Task: estimate the harmonic transition-state theory on RPBE//rev-vdW-DF2 result for the reaction Al(N(CH3)2)2(CH3)* → Al(N(CH3)2)(CH3)* + N(CH3)2* on Al-terminated D023-ZrAl3(110).
Answer: log10 of the forward rate constant in s⁻¹ (200 °C) 7.7, log10 of the forward rate constant in s⁻¹ (300 °C) 8.7, log10 of the forward rate constant in s⁻¹ (400 °C) 9.4, log10 of the backward rate constant in s⁻¹ (300 °C, per site at unit coverages) 2.7 and log10 of the reaction probability per collision from the gas (300 °C) -0.9

Task: estimate the DFT (r2SCAN) result for a Zn atom (bonded to 4 O; 2.90 Å from the defect) (the lower in shift of 2 such) at interstitial H (charge -1; as H on metal; nearest metals Zn at 1.7 Å, Zn at 1.8 Å, Zn at 2.9 Å, Zn at 2.9 Å and In at 3.1 Å) in amorphous mixed oxide of indium, gallium and zinc in the atomic proportions 5:1:6 (remark: not checked against measurements; a learned potential made the glass; usually not the lowest form at this charge; without the cell's charged background, about 0.2 eV higher per unit of positive charge; with the core hole its sign may differ).
Answer: initial-state Zn 1s binding-energy shift (relative to its element's mean in the defect-free film) -0.14 eV and initial-state Zn 1s binding-energy shift (relative to the same atom without the defect) 0.09 eV

Task: estimate the DFT (r2SCAN) result for Ni on Hf's site in HfSiO4 (I41/amd) (net spin 2 μB at charge -2 and 1 μB at charge -3) (remark: such values missed their lab check).
Answer: relaxation energy (charge -2, from the geometry of charge -3) 0.92 eV, Huang Rhys factor (charge -2, from the geometry of charge -3) 21, effective phonon energy (charge -2, along the -2/-3 configuration coordinate) 35 meV and effective phonon energy (charge -3, along the -2/-3 configuration coordinate) 22 meV

Task: estimate the DD-r2SCAN result for a pair made of Mg incorporated on the Hf sublattice and a missing O atom in monoclinic HfO₂ (O site surrounded by 3 Hf atoms averaging 2.08 Å away, m_tot(q = -1) = 1 μB, m_tot(q = -2) = 0 μB, q = -2 not in its ground-state configuration) (remark: such values missed their lab check).
Answer: vertical photoionization energy (electron release from charge -2) 2.02 eV

Task: estimate the ωB97M-V//r2SCAN+rVV10 result for the reaction Zr(OCH3)3* + F* + Si(CH3)3(OCH3)(g) → Zr(OCH3)4* + SiF(CH3)3(g) at a top Zr atom (originally bonded to 6 F; already out on the surface, 6.4 Å from its lattice site) on F-covered monoclinic ZrO₂(1̄11), 18.0 F atoms/nm² (reconstructed surface, 1.33 nm² cell) (remark: not checked against measurements; includes a rearrangement of the surface; the surface has many rebuilt forms, and lower ones may exist; the surface is metastable, as it has a lower form).
Answer: reaction energy of the ligand's uptake -0.27 eV

Q: What does RPBE+D4 give for P_Mo substitution at the coincidence-site-lattice interface between tetragonal MoSi₂(110) and a graphene bilayer (interfacial area of 0.71 nm² per solute, 4:13 surface-cell matching, rotated 13.9°, strains of 2.1% and 1.8% applied to the graphene) (remark: not checked against measurements; an idealized interface, with no sites tried inside the graphene)?
A: The segregation energy from a substitutional site in bulk MoSi2 (negative if bound) (most stable site) is -3.89 eV.

Q: What does PBEsol on r2SCAN geometries give for Pt diffusion by exchange with a vacancy in Ni₂Al₃ (P3̄m1) (Ni-substitutional, in a pair with V_Ni, rich limits at Δμi = 0 or zero vacancy formation energy, whichever is reached first, without other compounds) (remark: the same calculation in r2SCAN missed its lab check; diffusion in real samples may be far faster)?
A: The activation energy of diffusion with equilibrium vacancies (Ni-rich) is 4.60 eV and the activation energy of diffusion with equilibrium vacancies (Al-rich) is 3.04 eV.

Q: What does PBE0-D3(BJ)/SMD//B3LYP-D4 give for the aqueous cleavage of the Ge-O bond of GeH(SiH3)2-OH (a cluster model of SiGe) by HCl (3 further explicit waters, etchant at 1 mol/L, its parts already together, associative path) (remark: this method missed its lab check; no saddle was found, so a constrained structure stands in for it)?
A: The Gibbs energy of the second transition state relative to the separated reactants (Ge-O breaks, 25 °C) is -4.4 kJ/mol.

Q: What does r2SCAN on HSE06 geometries give for a pair made of N incorporated on the O sublattice and Y incorporated on the Ti sublattice in anatase (TiO₂) (charge -1, spin 1/2, about C2v symmetry, nucleus: O with 3 Ti at 1.92 to 1.98 Å, 2.93 Å from the atom with the most spin, mean of 2 alike) (remark: this charge is never the stable one; in a test radical the isotropic part was over 25% off the all-electron value)?
A: The isotropic ¹⁷O hyperfine coupling a is 0.56 MHz and the axial ¹⁷O hyperfine coupling b (A∥ = a + 2b) is -0.34 MHz.

Q: What does hybrid DFT (HSE06) give for a pair made of Al incorporated on the Ge sublattice and N incorporated on the O sublattice in α-quartz GeO₂ (P3₁21) (Q = 0, S = 1, ~C1) (remark: such values missed their lab check; not corrected for spin contamination; values under 150 MHz may be the supercell's)?
A: The zero-field splitting D (spin-spin part only) is 51463 MHz and the size of the zero-field splitting E (spin-spin part only) is 120 MHz.

Q: What does RPBE give for W_Ni at the NiAl(110)/α-quartz SiO₂(0001) coincidence interface with O-terminated SiO₂ (Γ = 1/1.74 atoms/nm², 15:8 interface supercell, twisted by 30°, SiO₂ lattice strained 2.9% and 0.8%) (remark: the same calculation in r2SCAN missed its lab check; an idealized interface, with no sites tried inside the SiO2; the partner has distorted; the conductor would break within itself first; the fracture surfaces are metastable; the bare oxygen-rich face may have a lower form)?
A: The Rice-Wang change in the work of separation per solute atom (negative if embrittling) (solute on the NiAl fracture surface) is 0.25 eV.

Q: What does PBE0-D3(BJ) on r2SCAN+rVV10 geometries give for the reaction Se-Se + H2 → Se-H + H-Se of one molecule with one Se-Se bond in As₂Se₃ with an amorphous structure (at the bond with the lowest-energy activated complex found) (remark: barely checked against measurements; a learned potential made the glass; probably about 0.2 eV too low, to judge by coupled cluster on molecules)?
A: The activation barrier (from the molecule's lowest state beside the bond) is 1.35 eV.

Task: estimate the RPBE on r2SCAN geometries result for Rh diffusion by exchange with a vacancy in NbN (P6̄m2) (N-site substitutional–vacancy pair, vacancy also on the N site) (remark: not checked against measurements; an upper bound; activation energies built on it missed their lab check).
Answer: migration barrier (within the (001) plane) 3.08 eV, upper bound on the migration barrier (in all three dimensions) 3.87 eV and top of the highest hop in which the guest moves (above the lowest guest-vacancy pair) 0.60 eV

Q: What does PBEsol on r2SCAN geometries give for Zn migration by the vacancy mechanism in TiTaN2 (I41/amd) (an ordered alloy, on N's site, paired with a vacancy of N) (remark: the same calculation in r2SCAN missed its lab check; diffusion in real samples may be far faster)?
A: The activation energy of diffusion with equilibrium vacancies (against N2) is 4.58 eV.

Task: estimate the harmonic transition-state theory on optB88-vdW//rev-vdW-DF2 result for the reaction Al(Me-amd)Cl* → AlCl* + Me-amd* on Al/Ru-terminated RuAl(110) (Me-amd: N,N'-dimethylacetamidinate) (remark: the same calculation in rev-vdW-DF2 missed its lab check on barriers).
Answer: log10 of the forward rate constant in s⁻¹ (200 °C) 9.2, log10 of the forward rate constant in s⁻¹ (300 °C) 9.5, log10 of the forward rate constant in s⁻¹ (400 °C) 9.7 and log10 of the backward rate constant in s⁻¹ (300 °C, per site at unit coverages) 11.2

Q: What does RPBE//rev-vdW-DF2 give for the reaction Al(dmap)(CH3)2* → Al(CH3)2* + dmap* on Al/Ni-terminated NiAl(110) precovered with 2.4 dmap per nm² (1.64 nm² cell, dmap: 1-dimethylamino-2-propoxide) (remark: the layer has a lower arrangement that the search missed; the layer rearranges into a higher form than its reference, and a lower one may exist)?
A: The energy of the transition state relative to the gas-phase reactant is 3.21 eV.